First-principles data

Rb$_2$CaMgSb$_2$ (rubidium calcium magnesium antimonide) (space group Ima2, No. 46) | DFT (PBEsol) (remark: doubtful) | hole eff. mass (directional harmonic avg.) 1.521 m_0